DFT-HSE06 gives Cr on a lattice site in C (space group Fd-3m) (charge 0, spin 1, about Td symmetry, nucleus: Cr with 12 C at 1.78 to 2.57 Å, part of the defect and with the most spin) (remark: transition-metal guests' couplings missed their lab check; the orbital term is left out, and may be large) a ⁵³Cr hyperfine tensor eigenvalue with the smallest absolute value of 7.29 MHz, a ⁵³Cr principal hyperfine coupling constant (intermediate in magnitude) of 7.29 MHz, a largest-magnitude principal value of the ⁵³Cr hyperfine tensor of 7.29 MHz and a core-polarization contribution to the ⁵³Cr isotropic hyperfine constant of 54.1 MHz.